Computed values

* OH-terminated m-ZrO2(001) (7.5 bridging OH nm⁻²), surface Zr atom (bonded to 6 O, and to Cl of the adsorbate; 1.1 Å below the adsorbate-free surface's top heavy atom) beside reacted SiMe3Cl (split into C3H9Si (on O) and Cl (on Zr)), areal coverage of 0.93 per square nanometer: HSE06 ΔSCF on r²SCAN+rVV10 geometries (remark: its lab check passed, but had no case like this; its calibration, in a metal, may not carry over; other products may be lower; less sure for a transition metal in a compound) BE(Zr 3d5/2) relative to E_vac of the surface prior to adsorption (single-line experimental calibration) 186.54 eV
* α-cristobalite SiO2(101) with 4.9 single silanols per nm², Zr atom (in a molecule with no bond to the surface; bonded to 4 N) of intact adsorbed Zr(NEtMe)4, coverage 0.61 per nm²: PBEsol ΔSCF on r²SCAN+rVV10 geometries (remark: its lab check passed, but had no case like this; its calibration, in a metal, may not carry over; at best metastable, as a reacted form is lower; less sure for a transition metal in a compound) BE(Zr 3d5/2) relative to E_vac of the surface prior to adsorption (single-line experimental calibration) 185.14 eV
* AlN(0001) with 0.75 F per top-layer Al atom, Zr atom (bonded to 4 Cl, and to 2 F of the surface) of intact adsorbed ZrCl4, areal coverage of 1.00 per square nanometer: r²SCAN ΔSCF on r²SCAN+rVV10 geometries (remark: its lab check passed, but had no case like this; the slab has an unscreened polarization field; the slab's own field lowers the top's lines by roughly 0.55 eV against the substrate's; its calibration, in a metal, may not carry over; a bond of the surface opens; less sure for a transition metal in a compound) BE(Zr 3d5/2) relative to E_vac of the surface prior to adsorption (single-line experimental calibration) 189.20 eV
* TiSi2(001) (Strukturbericht C54, clean surface), Zr atom (bonded to 3 N and 5 C, and to Si of the surface) of intact adsorbed ZrCp(NMe2)3, areal coverage of 0.64 per square nanometer: RPBE ΔSCF on r²SCAN+rVV10 geometries (remark: its lab check passed, but had no case like this; the thin slab distorts; the surface is metastable, as it has a lower form; its calibration, in a metal, may not carry over; at best metastable, as a reacted form is lower; less sure for a transition metal in a compound) binding energy of the Zr 3d5/2 photoemission line (zero at the Fermi level, calibrated using one measured line) 180.89 eV